Computed values

Mn2 Nb1 V1 [P4/mmm, No. 123]
functional: PBEsol+DMFT
largest lasting moment of a d shell in the paramagnet: 0.138 μB
largest instantaneous moment of a d shell: 1.859 μB
mass enhancement of the quasiparticles: 1.251

Fe2NiGa inverse Heusler alloy
functional: PBEsol+DMFT
largest lasting moment of a d shell in the paramagnet: 2.379 μB
largest instantaneous moment of a d shell: 2.643 μB